Simulation summary

Compound & Symmetry & Case & Method & Energy relative to the unstrained cell [meV/atom] & Mean in-plane stress, positive in tension [GPa] \\
\hline
ordered Ge$_{0.4}$Si$_{0.6}$ & C2/m, #12 & +1% equibiaxial strain in (001) & PET-MAD-S 1.6 (machine-learned potential) & 2.072 & 1.524 \\